Compound & System & Method & Quadrupole coupling eQVzz/h of ⁶⁹Ga [MHz] & Net spin on the atom (in its Voronoi cell) [electrons] \\
\hline
wurtzite GaN & complex formed by a B dopant on a Ga site and a Mn dopant on a Ga site, charge -1, spin 5/2, about C1 symmetry, nucleus: Ga with 4 N at 1.91 to 1.96 Å, 3.2 Å from the atom with the most spin & PBEsol on HSE06 geometries & -8.54 & 0.009 \\
monoclinic Ga$_2$O$_3$ & complex formed by a Li dopant on a Ga site and a Zr dopant on a Ga site, charge 0, spin 1/2, on the Ga site with 4 O at a mean 1.84 Å and the Ga site with 6 O at a mean 2.00 Å, about C1 symmetry, nucleus: Ga with 4 O at 1.83 to 1.86 Å, 3.29 Å from the atom with the most spin & PBEsol on HSE06 geometries & 16.7 & -0.001 \\